According to rev-vdW-DF2, the band of the bend of CH bonded to two C and Ir (the 2nd highest in wavenumber of 8 such; 2 modes per cell) at the reacting site after the step O-H* + Ir(EtCp)(cod) → O-Ir(cod)* + EtCpH (cod = 1,5-cyclooctadiene) on hydroxylated (101) face of α-cristobalite SiO<sub>2</sub> with 4.9 OH nm⁻² present as single silanols (1.6 nm² per periodic cell) (remark: such values missed their lab check in r2SCAN+rVV10; the product may have lower forms) has a harmonic wavenumber (intensity-weighted mean) of 1341 cm-1.